PBE run on orthorhombic TaLaO4, (010)-oriented surface, 22.5 Å thick film finished: surface energy γ = 0.66 J m⁻²
PET-OMat-S (machine-learned potential) run on Ag2CuSn (Pmn21), (100) surface, 9.2 Å film finished: surface energy γ = 0.62 J m⁻²
PBEsol run on Ge5Si2C (P3m1), (11-20)-oriented surface, 9.4 Å thick film finished: surface energy γ = 0.39 J m⁻²
SevenNet-0 (machine-learned potential) run on zircon-type BTaO4, (110)-oriented surface, 4.4 Å thick film finished: surface energy γ = 1.28 J m⁻²
PBE run on ferroelectric orthorhombic HfO2, (100)-oriented surface, 5.2 Å thick film (remark: doubtful: it includes the strain energy of another functional's geometry) finished: surface energy γ = 1.20 J m⁻²
PBEsol run on α-NaVO3 (C2/c), (001) surface, 5.5 Å film finished: surface energy γ = 0.35 J m⁻²
PBEsol run on monoclinic WP2, (100)-oriented surface, 3.7 Å thick film finished: surface energy γ = 1.75 J m⁻²
PET-MAD-S 1.6 (machine-learned potential) run on AlHfN2F (P-6m2), (11-20) surface, 10.0 Å film finished: surface energy γ = 1.28 J m⁻²
PBE+D3(BJ) run on GeSiO4 (Cmmm), (100)-oriented surface, 12.1 Å thick film (remark: doubtful: it includes the strain energy of another functional's geometry) finished: surface energy γ = 1.42 J m⁻²
PBE run on Al3In2PAs4 (Imm2), (010)-oriented surface, 8.2 Å thick film (remark: doubtful: it includes the strain energy of another functional's geometry) finished: surface energy γ = 0.66 J m⁻²
optB88-vdW run on WMoSi4 (Cmmm), (010) surface, 15.7 Å film (remark: doubtful: it includes the strain energy of another functional's geometry) finished: surface energy γ = 2.47 J m⁻²
PBE run on HfPtGe2 (Pmn21), (100) surface, 3.8 Å film (remark: doubtful: it includes the strain energy of another functional's geometry) finished: surface energy γ = 1.14 J m⁻²
MACE-MPA-0 (machine-learned potential) run on bcc Mo, (110)-oriented surface, 19.8 Å thick film finished: surface energy γ = 2.76 J m⁻²; vs experimental value: Mo (Im-3m): mean surface energy = 1.96 J/m² (solid-vapor, at the melting point)
PBE+D3(BJ) run on GaAl3P4 (Cm), (010)-oriented surface, 7.7 Å thick film (remark: doubtful: it includes the strain energy of another functional's geometry) finished: surface energy γ = 1.05 J m⁻²
PBE+D4 run on NaKI2 (R-3m), (11-20)-oriented surface, 7.1 Å thick film (remark: doubtful: it includes the strain energy of another functional's geometry) finished: surface energy γ = 0.24 J m⁻²
r²SCAN run on FeB2 (Pnma), (100) surface, 4.8 Å film finished: surface energy γ = 2.75 J m⁻²